Simulation summary

- Cd<sub>3</sub>ZnMg<sub>2</sub>Se<sub>2</sub>Te<sub>4</sub> (No. 5): HSE (remark: doubtful: it includes the strain energy of another functional's geometry) E<sub>mix</sub> (ref. MgZn<sub>2</sub>SeTe<sub>2</sub> and MgCd<sub>2</sub>SeTe<sub>2</sub>, both Imm2) 1.635 meV per atom